According to AM05, As at the Ge position (site 2 of 4) in ordered Sn0.125Si0.375Ge0.5 [R3m] (25% As doping) has a density of states within about 0.4 eV of the Fermi level of 0.242 states/eV per atom. At the r2SCAN level, NiCo3Si8 [Cmmm] shows a density of states within about 0.4 eV of the Fermi level of 0.252 states/eV per atom. At the PBEsol level, Sn6V5NbY [Cmm2] (remark: doubtful: it includes the strain energy of another functional's geometry) shows a formation energy of -0.3 eV/atom. At the PBE level, Ti at the Y position (site 4 of 4) in AlScY2N4 [R3m] (25% Ti doping) shows a calculated gap between filled and empty levels of 0.000 eV. According to SevenNet-l3i5+D3(BJ) (machine-learned potential), CdMgSSe [P3m1] has a volume of 25 Å³/atom. At the SCAN level, the (100) face of AlNaGe [P4/nmm] (t_film = 10.5 Å) shows a calculated band gap of 0.0 eV. According to PBEsol, Zn4SSe2Te [Pmm2] has a lattice constant a of 4.025 Å, a lattice constant b of 4.028 Å and a lattice constant c of 11.31 Å. At the revPBE level, ordered CsBr0.75Cl0.25 [Im-3m] shows a hole mass (harmonic mean over directions) of 1.129 m_e. At the rSCAN level, Sr at the Cs position (10-fold site) in Cs2P3 [Fmmm] (25% Sr doping) shows a net spin moment of the cell of 0.983 μB and a largest spin moment on one atom of 0.071 μB. According to PBEsol, the (11-20) face of TaGaC2 [R3m] (t_film = 5.2 Å) has an ionization potential of 4.0 eV. According to PBEsol, GeTiN2O [P21] has an electron effective mass of 3.11 m_e. At the LDA level, Nb substituting for Mo in 2H-MoS2 [P63/mmc] (1 in 8) shows a calculated widest gap near the Fermi level of 0.479 eV and a calculated gap between filled and empty levels of 0.000 eV.